Calculated properties

compound & case & method & remark & log10 of the prefactor of the reaction from the adsorbed state in s⁻¹ at 250 °C & log10 k_fwd (k_fwd in s⁻¹, adsorbed reactant) at 250 °C \\
\hline
amorphous SiO2 with 4.1 OH per nm² & reaction O-[C5H13O2Si]* + Ru(EtCp)2 → O-Ru(EtCp)* + [C5H13O2Si]EtCp (Ru(EtCp)2 = bis(ethylcyclopentadienyl)ruthenium) at a full inhibitor layer of trimethoxy(propyl)silane (bound by Si(nPr)(OMe)3 + H* → SiC5H13O2* + CH4O; 2.8 per nm²), less one molecule per cell,, 1.45 nm² cell, gas at 10 Pa & transition-state theory on r2SCAN+rVV10 & not checked against measurements; from a constrained structure, not a true saddle; one patch of a glass that a learned potential made; the slab has a lower form; with estimated vibrations & 11.1 & -39.5 \\